{"formula": "Ni4WHf", "case": "thin film exposing the (100) face, t_film ≈ 8 Å, surface ∥ parent {001}_tet", "xc": "WC", "electronic DOS in a window of about ±0.2 eV centered on the Fermi energy [states/eV per atom]": 0.906}
{"formula": "MoW4(010) surface", "sg": "Fmmm", "case": "d_slab = 6.7 Å", "xc": "DFT-PBE", "electronic DOS in a window of about ±0.2 eV centered on the Fermi energy [states/eV per atom]": 0.945}
{"formula": "HfSeTe", "sg": "P3m1", "case": "two-dimensional structure, 5 monolayers", "xc": "PBE+D3(BJ)", "electronic DOS in a window of about ±0.2 eV centered on the Fermi energy [states/eV per atom]": 0.219}
{"formula": "NiCuSb2", "sg": "P-3m1", "case": "(11-20) surface, 8.1 Å film", "xc": "DFT-r2SCAN", "electronic DOS in a window of about ±0.2 eV centered on the Fermi energy [states/eV per atom]": 0.397}
{"formula": "In2Ga", "sg": "I4/mmm", "case": "(001) surface, 6.3 Å film", "xc": "DFT-PBEsol", "electronic DOS in a window of about ±0.2 eV centered on the Fermi energy [states/eV per atom]": 0.575}
{"formula": "1T-PtSe2", "sg": "P-3m1", "xc": "optB88-vdW", "electronic DOS in a window of about ±0.2 eV centered on the Fermi energy [states/eV per atom]": 0.247}
{"formula": "B20 NiSi(110) surface", "case": "d_slab = 9.5 Å", "xc": "DFT-PBEsol", "electronic DOS in a window of about ±0.2 eV centered on the Fermi energy [states/eV per atom]": 0.407}
{"formula": "Al2Ni(001) surface", "sg": "Immm", "case": "d_slab = 8.0 Å", "xc": "PW91", "electronic DOS in a window of about ±0.2 eV centered on the Fermi energy [states/eV per atom]": 0.569}
{"formula": "Zn2NiPt(110) surface", "sg": "Pmmm", "case": "d_slab = 10.7 Å", "xc": "vdW-DF-cx", "electronic DOS in a window of about ±0.2 eV centered on the Fermi energy [states/eV per atom]": 0.377}
{"formula": "VZrC2(11-20) surface", "sg": "R-3m", "case": "d_slab = 7.8 Å", "xc": "DFT-r2SCAN", "electronic DOS in a window of about ±0.2 eV centered on the Fermi energy [states/eV per atom]": 0.343}
{"formula": "NiTh", "case": "thin film exposing the (100) face, ≈14-Å-thick layer", "xc": "DFT-PBEsol", "electronic DOS in a window of about ±0.2 eV centered on the Fermi energy [states/eV per atom]": 0.956}
{"formula": "Cu", "sg": "Fm-3m", "xc": "PW91", "electronic DOS in a window of about ±0.2 eV centered on the Fermi energy [states/eV per atom]": 0.303, "Fermi-surface average of vF [10⁵ m/s]": 10.98}